Computed values

Q: What does r2SCAN on HSE06 geometries give for the point defect Lu$_{\mathrm{Hf}}$ in monoclinic HfO$_2$ (P2$_1$/c, no. 14) (charge 0, spin 1/2, about C1 symmetry, nucleus: O with 2 Hf at 2.11 to 2.21 Å and 1 Lu at 2.25 Å, with the most spin) (remark: a lower, rearranged state exists)?
A: The eQV_zz/h at the ¹⁷O nucleus is -11.0 MHz and the atomic spin population (Voronoi partitioning) is 0.632 electrons.

Task: estimate the HSE06 result for the Zr$_{\mathrm{Al}}$-Hf$_{\mathrm{Al}}$ associate in sapphire (Al$_2$O$_3$) (charge +1, spin 1/2, about C3 symmetry, nucleus: O with 3 Al at 1.84 to 1.99 Å and 1 Zr at 2.02 Å, 2.02 Å from the atom with the most spin, mean of 3 alike) (remark: the sign means little, as η is near 1).
Answer: eQV_zz/h at the ¹⁷O nucleus 2.51 MHz and quadrupolar asymmetry parameter η$_Q$ 0.91

Q: What does DD-PBE0 on HSE06 geometries give for the Ta$_{\mathrm{Zr}}$-Sc$_{\mathrm{Zr}}$ associate in baddeleyite (O$_2$Zr) (charge +1, spin 1/2, about C1 symmetry, nucleus: O with 3 Zr at 2.06 to 2.16 Å, 2.73 Å from the atom with the most spin) (remark: the sign means little, as η is near 1)?
A: The eQV_zz/h at the ¹⁷O nucleus is 0.61 MHz.